{"formula": "amorphous InGaZnO4 with a low mass density of 5.53 g cm⁻³", "case": "O atom (bonded to 2 Ga; to 1 In and 3 Ga without the defect; 2.39 Å from the defect) at an O vacancy (charge 0; the missing O was bonded to 2 In and 2 Ga; nearest metals Ga at 1.7 Å, In at 1.8 Å, In at 2.4 Å, Ga at 2.5 Å and In at 3.3 Å)", "xc": "DFT (r2SCAN)", "remark": "not checked against measurements; a learned potential made the glass; with the core hole its sign may differ", "initial-state O 1s core-level binding energy shift relative to the O average in the defect-free film [eV]": -0.11, "O 1s binding energy shift in the initial-state approximation, relative to the same atom without the defect [eV]": -0.25}